Simulation summary

When tetragonal YPt5P (yttrium platinum phosphide) (space group P4/mmm) is calculated with DFT-PBEsol, the resistivity of a square wire of width 8 nm at 300 K is 48.1 uOhm cm.
We ran DFT-PBEsol on CsRh2As2 (space group I4/mmm) and found that its resistivity of a square wire of width 8 nm at 300 K is 34.0 uOhm cm.
We ran DFT-PBEsol on YAlSi (space group P63/mmc) and found that its resistivity of a square wire of width 8 nm at 300 K is 60.2 uOhm cm.
We ran DFT-PBEsol on tetragonal Mg-Pd compound Mg2Pd (space group I4/mcm) and found that its resistivity of a square wire of width 8 nm at 300 K is 23.6 uOhm cm.
We ran DFT-PBEsol on tetragonal RbIr4Si3 (rubidium iridium silicide) (space group P4/mmm) and found that its resistivity of a square wire of width 8 nm at 300 K is 27.1 uOhm cm.
We ran DFT-PBEsol on LiIn2 (space group Cmcm) and found that its resistivity of a square wire of width 8 nm at 300 K is 24.0 uOhm cm.
We ran DFT-PBEsol on ScCuBeP2 (space group P3m1) and found that its resistivity of a square wire of width 8 nm at 300 K is 147.9 uOhm cm.
When orthorhombic nickel monosilicide (space group Pnma) is calculated with DFT-PBEsol, the resistivity of a square wire of width 8 nm at 300 K is 16.9 uOhm cm.
When Ca2Pd3Si (space group R-3m) is calculated with DFT-PBEsol, the resistivity of a square wire of width 8 nm at 300 K is 20.0 uOhm cm.
When C15 NaPt2 (space group Fd-3m) is calculated with DFT-PBEsol, the resistivity of a square wire of width 8 nm at 300 K is 30.2 uOhm cm.
We ran DFT-PBEsol on hexagonal Th-Pt-In compound ThPtIn (space group P-62m) and found that its resistivity of a square wire of width 8 nm at 300 K is 48.2 uOhm cm.
We ran DFT-PBEsol on hexagonal scandium bismuthide (space group P6_3/mmc) and found that its resistivity of a square wire of width 8 nm at 300 K is 53.3 uOhm cm.